Simulation summary

compound, space group, case, experiment, theory, result
cubic LiCu₄Sn, "F4̄3m, no. 216", -, -, r2SCAN meta-GGA, heat of formation -0.1 eV atom⁻¹
rhombohedral Nb₄Al₄Si₄C₁₁, "R3̄m, no. 166", -, -, r2SCAN meta-GGA, B0 230 GPa
tetragonal K₂La₂Ti₃O₁₀, "I4/mmm, no. 139", -, -, r2SCAN+U+rVV10, magnetization M 0.0 Bohr magnetons per atom
cubic CaPtBi, "F4̄3m, no. 216", (110) slab, -, r2SCAN+rVV10, surface energy σ 0.9 J/m2
trigonal PbSbTeSeI, "P321, no. 150", -, -, r2SCAN+rVV10, heat of formation -0.4 eV atom⁻¹
rhombohedral ordered Ga₀.₅Al₀.₅S, "R3m, no. 160", -, -, "derived from HSE06, and from the study of doping limits (r2SCAN+rVV10, against HSE06's band edges)", separation of the n-type and p-type Fermi-level pinning energies 2.41 eV
N-Nb₂O₅, -, -, "Nb2O5 (orthorhombic, Pbam): band gap 3.5 eV; Nb2O5 (phase not stated): band gap 3.4 eV (approximate)", HSE06 hybrid DFT, theoretical minimum vertical gap between the valence and conduction bands 3.47 eV; theoretical SOC-corrected band gap 3.03 eV
Zr2Si3S, Cmcm, "(010) surface, slab: large", -, r2SCAN meta-GGA, H adsorption energy (r2SCAN) 0.76 eV
cubic Pt₃Cd₂P, "P4₁32, no. 213", -, -, r2SCAN meta-GGA, volume per atom 16 A^3/atom
monoclinic Pb₂Lu₁₇Ta₅O₄₂, "C2, no. 5", -, -, HSEsol, magnetization M 0.0 Bohr magnetons per atom
Nb2NiSeS4, Cmcm, -, -, r2SCAN+rVV10, volume per atom 20 A^3/atom
monoclinic ordered AgAlTe₀.₅Se₁.₅, "C2, no. 5", -, -, r2SCAN+rVV10, theoretical electronic band gap 1.7 eV
triclinic Ca₁₀(CO₃)(PO₄)₆, "P1, no. 1", -, -, r2SCAN meta-GGA, heat of formation -3.1 eV atom⁻¹
tetragonal ordered Mg₀.₂₅Zn₀.₇₅Se, "I4̄2m, no. 121", -, -, DD-r2SCANH with spin-orbit coupling, offset of the lowest direct gap above the band gap computed with DD-r²SCANH 0.00 eV
monoclinic Cs₆Sc₈O₁₅, "C2/m, no. 12", -, -, HSE06 hybrid DFT, theoretical minimum vertical gap between the valence and conduction bands 4.41 eV
Co3Ni, P63/mmc, -, -, r2SCAN meta-GGA, density ρ 9.22 g cm⁻³; energy relative to the most stable decomposition products -9 meV atom⁻¹; cohesive energy 4.73 eV atom⁻¹; N(EF) 0.50 per eV per atom
orthorhombic Sc₂ZrGe₃, "Pnma, no. 62", (120) slab, -, r2SCAN meta-GGA, work function 4.0 eV
AlZrNbO6, P321, -, -, r2SCAN meta-GGA, density ρ 5.23 g cm⁻³; energy relative to the most stable decomposition products 43 meV atom⁻¹; cohesive energy 6.91 eV atom⁻¹
ferroelectric PbBi₂Ta₂O₉, -, -, -, r2SCAN meta-GGA, B0 79 GPa
monoclinic Sr₇AuTa₃₂O₈₈, "C2, no. 5", -, -, r2SCAN meta-GGA, density ρ 7.92 g cm⁻³; energy relative to the most stable decomposition products 10 meV atom⁻¹; cohesive energy 7.22 eV atom⁻¹
orthorhombic HfIn, "Cmcm, no. 63", -, -, GGA-PBEsol, heat of formation -0.2 eV atom⁻¹
orthorhombic LiZnGaSi₃S₃, "Pmc2₁, no. 26", -, -, r2SCAN+rVV10, magnetization M 0.0 Bohr magnetons per atom
monoclinic BaGd₇Sc₈HO₁₅, "Cm, no. 8", -, -, r2SCAN meta-GGA, density ρ 5.33 g cm⁻³; energy relative to the most stable decomposition products 152 meV atom⁻¹; cohesive energy 6.22 eV atom⁻¹
triclinic MoZn₄In₇Sn₄P₁₅Cl, "P1, no. 1", -, -, r2SCANh, theoretical electronic band gap 1.3 eV
trigonal Zr₃Ta₆C₇, "P3̄1m, no. 162", -, -, GGA-PBEsol, volume per atom 13 A^3/atom
monoclinic MgTa₆O₁₆, "Pm, no. 6", -, -, r2SCAN meta-GGA, density ρ 8.43 g cm⁻³; energy relative to the most stable decomposition products 44 meV atom⁻¹; cohesive energy 7.19 eV atom⁻¹
antiperovskite La3AlN, Pm-3m, -, -, r2SCAN meta-GGA, shear modulus of elasticity 45 GPa; Young's modulus 112 GPa
tetragonal V₅Mn₄Fe₂, "P4/mmm, no. 123", -, -, r2SCAN meta-GGA, volume per atom 13 A^3/atom
cubic Hf₂TaOs, "Fm3̄m, no. 225", (311) slab, -, r2SCAN meta-GGA, surface energy σ 2.0 J/m2
tetragonal YScGa, "I4/mmm, no. 139", -, -, r2SCAN meta-GGA, shear modulus of elasticity 47 GPa; Young's modulus 115 GPa
hexagonal Zr₄Mn₃Fe₃Co₂, "P6̄m2, no. 187", compare: elements, -, GGA-PBEsol, electronic band gap from the PBE functional revised for solids (PBEsol) 0.00 eV
CaNiGe3, I4mm, "(112) surface, no spin", -, r2SCAN meta-GGA, surface energy σ 0.9 J/m2